Computed values

- rhombohedral VCo<sub>2</sub>Si<sub>3</sub> (space group R3m), [0001] axis strained uniaxially by +1%: r²SCAN electronic DOS in a window of about ±0.2 eV centered on the Fermi energy 0.382 states/eV per atom
- W2NbS5Te (space group P3m1): HSE06+D3(BJ) electronic DOS in a window of about ±0.2 eV centered on the Fermi energy 0.223 states/eV per atom, polycrystalline shear modulus in the Voigt-Reuss-Hill approximation 53.23 GPa, Young's modulus (Voigt–Reuss–Hill average) 128.9 GPa, elastic stiffness c11 246.8 GPa, elastic stiffness c12 55.36 GPa, elastic stiffness c13 16.78 GPa
- cubic Pd<sub>3</sub>Pb (space group Pm-3m): BLYP electronic DOS in a window of about ±0.2 eV centered on the Fermi energy 0.330 states/eV per atom, mean carrier speed at the Fermi energy 2.451 10⁵ m/s
- monoclinic WNb<sub>2</sub>Ge<sub>2</sub>Si<sub>4</sub> (space group C2/m): MS-B86bl electronic DOS in a window of about ±0.2 eV centered on the Fermi energy 0.269 states/eV per atom
- Y4Rh3Pt (space group P4/mmm), +3% biaxial strain in the (110) plane: GGA-PBEsol electronic DOS in a window of about ±0.2 eV centered on the Fermi energy 0.510 states/eV per atom, average in-plane stress (σ<sub>xx</sub> + σ<sub>yy</sub>)/2 (tensile > 0) 4.922 GPa
- Rh2RuAl4 (space group R3m): GGA-PBEsol (remark: doubtful: the average over energy may be far from the value at the Fermi level itself, and can even change the other way) electronic DOS in a window of about ±0.2 eV centered on the Fermi energy 0.610 states/eV per atom
- monoclinic Ni<sub>4</sub>Co<sub>2</sub>AuIn<sub>3</sub> (space group Pm): HSE electronic DOS in a window of about ±0.2 eV centered on the Fermi energy 0.335 states/eV per atom, degree of spin polarisation around E<sub>F</sub> -13.62 %, maximum local spin moment 2.237 Bohr magnetons
- Pt3S3TeSe2 (space group Cm), +1.6% biaxial strain in the (001) plane: r2SCAN-L electronic DOS in a window of about ±0.2 eV centered on the Fermi energy 0.120 states/eV per atom
- monoclinic Sr<sub>2</sub>RuAuZn<sub>6</sub> (space group C2/m): HSE (remark: doubtful) electronic DOS in a window of about ±0.2 eV centered on the Fermi energy 0.281 states/eV per atom
- orthorhombic Ga<sub>3</sub>AlPBi<sub>3</sub> (space group Pmm2): rSCAN electronic DOS in a window of about ±0.2 eV centered on the Fermi energy 0.038 states/eV per atom
- cubic Ag<sub>4</sub>PbBi (space group F-43m): TM electronic DOS in a window of about ±0.2 eV centered on the Fermi energy 0.377 states/eV per atom
- hexagonal Zr<sub>4</sub>HfSiN<sub>2</sub> (space group P-6m2), (0001)-plane biaxial strain: +2.4%: r²SCAN electronic DOS in a window of about ±0.2 eV centered on the Fermi energy 0.625 states/eV per atom, strain energy E<sub>s</sub> 16.53 meV atom⁻¹, average in-plane stress (σ<sub>xx</sub> + σ<sub>yy</sub>)/2 (tensile > 0) 6.289 GPa
- hexagonal Pd<sub>2</sub>B (space group P6<sub>3</sub>/mmc): r2SCAN+SOC electronic DOS in a window of about ±0.2 eV centered on the Fermi energy 0.488 states/eV per atom
- orthorhombic AgAuGa<sub>8</sub> (space group C222): GGA-PBEsol (remark: doubtful) electronic DOS in a window of about ±0.2 eV centered on the Fermi energy 0.382 states/eV per atom
- W4IrPt3 (space group Fmm2): TPSS electronic DOS in a window of about ±0.2 eV centered on the Fermi energy 0.556 states/eV per atom
- orthorhombic Nb<sub>2</sub>TiN<sub>3</sub> (space group Immm): r²SCAN electronic DOS in a window of about ±0.2 eV centered on the Fermi energy 0.418 states/eV per atom
- orthorhombic TiPt<sub>3</sub>Ag<sub>2</sub> (space group Cmmm): HSE electronic DOS in a window of about ±0.2 eV centered on the Fermi energy 0.300 states/eV per atom, polycrystalline shear modulus in the Voigt-Reuss-Hill approximation 60.54 GPa, Young's modulus (Voigt–Reuss–Hill average) 161.9 GPa, Poisson's ratio ν<sub>H</sub> in the Hill approximation 0.337, longitudinal wave velocity of the polycrystalline aggregate 4.068 km/s, transverse elastic wave velocity in the polycrystal 2.017 km/s
- orthorhombic W<sub>2</sub>Co<sub>3</sub>Ag<sub>3</sub> (space group Amm2), 5 GPa: r²SCAN electronic DOS in a window of about ±0.2 eV centered on the Fermi energy 0.948 states/eV per atom
- orthorhombic CoPt (space group Pmma), 20 GPa: PBEsol+SOC electronic DOS in a window of about ±0.2 eV centered on the Fermi energy 1.006 states/eV per atom, maximum local spin moment 1.753 Bohr magnetons, maximum magnitude of the site-projected orbital moment 0.071 Bohr magnetons [expt.: CoPt (CuAuI type, P4/mmm) at ambient pressure: ordered moment = 1.6 μB (for Co, ordered)]
- trigonal HfVS<sub>3</sub>Te (space group P3m1): rev-vdW-DF2 electronic DOS in a window of about ±0.2 eV centered on the Fermi energy 0.439 states/eV per atom, degree of spin polarisation around E<sub>F</sub> 64.60 %, maximum local spin moment 1.131 Bohr magnetons
- monoclinic Rh<sub>3</sub>Ni<sub>7</sub> (space group C2/m), (100)-plane biaxial strain: +1%: GGA-PBEsol electronic DOS in a window of about ±0.2 eV centered on the Fermi energy 1.697 states/eV per atom, degree of spin polarisation around E<sub>F</sub> -35.92 %, maximum local spin moment 0.670 Bohr magnetons, strain energy E<sub>s</sub> 2.812 meV atom⁻¹, average in-plane stress (σ<sub>xx</sub> + σ<sub>yy</sub>)/2 (tensile > 0) 4.242 GPa
- orthorhombic SiZr<sub>2</sub>N (space group Immm): rMS-RPBEl electronic DOS in a window of about ±0.2 eV centered on the Fermi energy 0.516 states/eV per atom, mean carrier speed at the Fermi energy 3.748 10⁵ m/s
- tetragonal Nb<sub>8</sub>Cr (space group I4/mmm): HSE12s electronic DOS in a window of about ±0.2 eV centered on the Fermi energy 1.135 states/eV per atom
- V7Cu (space group Im-3m): PBEsol+SOC electronic DOS in a window of about ±0.2 eV centered on the Fermi energy 1.328 states/eV per atom